Crystal  System  Method  Remark  Binding energy E_b of the copper 2p3/2 level with respect to the Fermi energy after calibration to one experimental line [eV]  E_B(Cu 2p3/2) − E_B(substrate Cu 2p3/2) [eV]
bare Cu(111)  surface Cu atom (bonded to 9 Cu, and to I of the adsorbate; level with the adsorbate-free surface's top heavy atom; one of 9 alike) beside reacted SiI4 (split into ISi (on Cu) and 3 × I (on Cu)), coverage 1.14 per nm²  PBEsol ΔSCF on r2SCAN+rVV10 geometries  its lab check passed, but had no case like this; other products may be lower  932.69  -0.12